bare Ag(111) substrate, ordered monolayer of the carboxylic acid C8H8O2 (R-COOH → RCOO* + ½ H2, R = benzyl), grafting density 3.47 molecules/nm², 1 per simulation cell | r2SCAN+rVV10 on rev-vdW-DF2 geometries (remark: not checked against measurements) | average reaction energy per adsorbate (uncoated surface and gas as reference, negative = favourable) -0.97 eV | Φ_bare 4.57 eV